{"compound": "trigonal lead(IV) oxide", "space_group": "P-3m1", "experiment": "PbO2 (β, P42/mnm): optical gap = 1.7 eV", "method": "TASK", "calculated band gap [eV]": 1.06}
{"compound": "monoclinic LiAuI4", "space_group": "P2_1/m", "method": "DFT-HSE06", "calculated band gap [eV]": 0.86}
{"compound": "monoclinic NaAgMnCl4", "space_group": "P2/m", "method": "r2SCAN+U+rVV10", "calculated band gap [eV]": 3.60}
{"compound": "Ra2SrBi2", "space_group": "P-3m1", "method": "r2SCAN+rVV10", "calculated band gap [eV]": 0.32}
{"compound": "tetragonal SrAgTeF", "space_group": "P4/nmm", "method": "DFT-HSE06", "calculated band gap [eV]": 2.19}
{"compound": "hexagonal KPbP", "space_group": "P6_3mc", "method": "DFT-HSE06", "calculated band gap [eV]": 0.94}
{"compound": "L-antimony(III) oxide fluoride", "method": "DFT-HSE06", "calculated band gap [eV]": 4.22}
{"compound": "AgVF6", "space_group": "R-3", "method": "DFT-HSE06", "calculated band gap [eV]": 2.21}
{"compound": "orthorhombic LiAgS", "space_group": "Cmc2_1", "method": "DFT-r2SCAN", "calculated band gap [eV]": 2.17}
{"compound": "monoclinic LiAgF4", "space_group": "P2_1/c", "method": "G0W0 with spin-orbit coupling", "calculated band gap [eV]": 4.38}
{"compound": "rhombohedral AgI2", "space_group": "R-3m", "method": "DFT-HSE06", "calculated band gap [eV]": 1.06}
{"compound": "rhombohedral RhTe6I3", "space_group": "R-3c", "method": "DFT-HSE06", "calculated band gap [eV]": 1.47}
{"compound": "trigonal Lu2Hf5Zr2C", "space_group": "P-3m1", "method": "DFT-r2SCAN", "calculated band gap [eV]": 0.00}
{"compound": "trigonal KNa2Be3Sb3", "space_group": "P3m1", "method": "HSEsol", "calculated band gap [eV]": 1.10}
{"compound": "triclinic NaLi5(CO3)3", "space_group": "P1", "method": "DFT-HSE06", "calculated band gap [eV]": 6.90}
{"compound": "orthorhombic CrMoI2Cl4", "space_group": "Fdd2", "method": "r2SCAN+U+rVV10", "calculated band gap [eV]": 1.45}
{"compound": "trigonal Cs2Dy4O7", "space_group": "P-31m", "method": "DFT-r2SCAN", "remark": "4f levels left out", "calculated band gap [eV]": 4.40}
{"compound": "monoclinic AsPH4Cl2", "space_group": "Cm", "method": "r2SCAN+D4", "calculated band gap [eV]": 3.84}
{"compound": "monoclinic CaLaAgS3", "space_group": "C2/m", "method": "r2SCAN+rVV10", "calculated band gap [eV]": 1.69}
{"compound": "KAuBr2", "space_group": "P21/c", "method": "r2SCAN+rVV10", "calculated band gap [eV]": 3.38}
{"compound": "triclinic Na3MgNbO5", "space_group": "P-1", "method": "DFT-HSE06", "calculated band gap [eV]": 5.00}
{"compound": "orthorhombic BeMnO2", "space_group": "Pna2_1", "method": "r2SCAN+U", "calculated band gap [eV]": 2.87}
{"compound": "monoclinic Sb3S4I", "space_group": "P2_1/m", "method": "DFT-HSE06", "calculated band gap [eV]": 1.65}
{"compound": "CsCuS", "space_group": "Cmcm", "method": "r2SCAN+rVV10", "calculated band gap [eV]": 1.78}
{"compound": "Ti5Ni4", "space_group": "P63/mcm", "method": "DFT-r2SCAN", "calculated band gap [eV]": 0.00}
{"compound": "monoclinic OsS2Br6", "space_group": "C2/c", "method": "DFT-HSE06", "calculated band gap [eV]": 2.17}
{"compound": "barite-type barium fluoroberyllate", "method": "DD-r2SCANH with spin-orbit coupling", "calculated band gap [eV]": 13.48}
{"compound": "orthorhombic CuCdBS3", "space_group": "C222_1", "method": "HSEsol", "calculated band gap [eV]": 2.61}
{"compound": "hexagonal Yb3Mg3GaAl2", "space_group": "P-62m", "method": "DFT-r2SCAN", "calculated band gap [eV]": 0.00}
{"compound": "hexagonal K5AgAs2", "space_group": "P6_3/mmc", "method": "r2SCAN+rVV10", "calculated band gap [eV]": 0.69}
{"compound": "rhombohedral Ba2Cd2As2Se", "space_group": "R-3m", "method": "DFT-PBE", "calculated band gap [eV]": 0.48}
{"compound": "orthorhombic Mg4VO5", "space_group": "Immm", "method": "DFT-r2SCAN", "calculated band gap [eV]": 2.11}